Simulation summary

NaCl-type barium selenide / HSE06@PBE / calculated Eg: 2.81 eV; vs measured: band gap 3.7 eV
LiCu3 (I4/mmm), -1.5% biaxial strain in the (110) plane / MS2 / calculated Eg: 0.00 eV